## La2Pt3Zn4In (space group P-4m2), neutral antisite Zn on the Pt sublattice (8-fold site), 30-atom cell, μ_i = μ_i(pure element)
r²SCAN+D3(BJ)-ATM results
remark: doubtful: it includes the strain energy of another functional's geometry
formation energy E_f: 1.00 eV

## VMoNbS6 (space group Cm)
HSE06+D3(BJ) results
remark: doubtful
computed energy gap: 0.24 eV